DFT results

Crystal; Symmetry; Theory; Result
PdNiPt8La2; P63/mmc, No. 194; r2SCAN; formation energy per atom -0.8 eV per atom
ScCs2I5; P4/mmm, No. 123; HSE06; "elastic tensor component C33 29.67 GPa; elastic tensor component C44 1.69 GPa; Hill-averaged Poisson ratio 0.312; polycrystalline longitudinal elastic wave velocity v_l 1.782 km s⁻¹; shear sound speed (polycrystalline) 0.932 km s⁻¹; θ_D from elastic constants 83.28 K"